Computed values

At the r2SCAN+rVV10 level, Na2Pt(OH)6 in bilayer form shows an ideal work of separation of 0.560 J m⁻², an interlayer shear stiffness of 163 GPa/nm and an interlayer gap between outermost atomic planes of 0.874 Å. According to r2SCAN+rVV10, CoAl(110) in contact with LiCl(001) (rock salt structure) (remark: this method failed a lab check: a work of adhesion's change between two substrates) has a work of separation W_sep of 0.260 J m⁻², a work of adhesion (lesser of the work of separation and twice the metal surface energy) of 0.257 J m⁻² and a θc of 155 deg. According to r2SCAN+rVV10, a film of fcc Al(110) on cubic Li2Se(110), fit 3 (remark: this method failed a lab check: work of separation) has a work of separation W_sep of 0.527 J m⁻². At the r2SCAN+rVV10 level, a film of tetragonal KN3(100) on tetragonal CuInSe2(103) shows a work of separation W_sep of 0.367 J m⁻², a closest atomic contact across the interface of 2.24 Å and a potential step due to the interface dipole of -1.29 eV.